{"formula": "Hf₂Au in contact with diamond(110)", "xc": "r2SCAN with HSE06 band edges", "remark": "this method failed its lab check", "electron Schottky barrier [eV]": 4.31, "hole Schottky barrier [eV]": 0.98}
{"formula": "KHoS₂(101̄4) [R3̄m] on a Ta₂O₅(100) [C2/c] substrate", "xc": "r2SCAN+rVV10", "ideal work of separation [J/m^2]": 0.70, "shortest interatomic distance across the interface [angstrom]": 2.34, "interface dipole [eV]": -0.82}